Simulation summary

BEEF-vdW gives a silver-on-lithium substitution in LiLa2FeO6 [R-3, #148] (sublattice concentration 1/4) (remark: not the ground state) a net magnetic moment of the simulation cell (spin only) of 12 μ_B and a highest spin magnetic moment among all atomic sites of 2.367 μ_B. DFT-PBEsol gives KGeH3 [P21/m, #11] a formation energy from the elements of -0.1 eV atom⁻¹. MACE-MPA-0 (machine-learned potential) gives Cu6BiSbTe8 [Amm2, #38] a GH of 9.71 GPa, a Hill Young's modulus EH of 27.05 GPa, a highest Γ-point phonon frequency of the simulation cell of 165.5 cm-1, an energy of mixing ΔE_mix (reference states: Cu3BiTe4 and Cu3SbTe4, both in space group I-42m) of 0.814 meV atom⁻¹, a Poisson's ratio from the Hill-averaged bulk and shear moduli of 0.393 and a longitudinal wave velocity of the polycrystalline aggregate of 2.984 km/s. PET-OMAD-S+D3(BJ) (machine-learned potential) gives In4Se3S [P2/m] a lowest optical phonon frequency at Γ (imaginary shown as negative) of 21.34 cm-1. DFT-PBEsol predicts that a sodium-on-zirconium substitution in HfZrB4 [P6/mmm, #191] (sublattice concentration 1/4) has a ΔE_sub of 5.0 eV. DFT (LDA) predicts that the (100) surface of Rb2NiCl5 [I4mm, #107] (film thickness 7.0 Å) has a total magnetic moment per atom of 0.1 μB per atom. HSE06+D3(BJ) predicts that a titanium-on-gallium substitution in GaS [R-3m, #166] (doped with 7.14% titanium) has a calculated E_gap (HOMO-LUMO) of 1.899 eV, a net magnetic moment of the simulation cell (spin only) of 1 μ_B and a highest spin magnetic moment among all atomic sites of 0.870 μ_B. DFT-r2SCAN gives a selenium-on-sulfur substitution (next to 2 Nb and 1 W) in a sheet of NbWSnS6 (sublattice concentration 1/30) an a-axis lattice constant of 3.371 Å, a length of lattice vector b of 17.77 Å, a thickness excluding van der Waals radii of 3.376 Å, an avg. dopant–NN distance (3 neighbors) of 2.573 Å and a ΔA_atom/A_atom of 0.214 %.